Calculated properties

## ScCo2C [P6222, no. 180], neutral cobalt monovacancy (V_Co), 36-atom cell, from the pure elements
LDA results
remark: doubtful: it includes the strain energy of another functional's geometry
defect formation energy: 1.75 eV

## Al3N2P [Cmc21, no. 36]
PBEsol results
bulk modulus: 152 GPa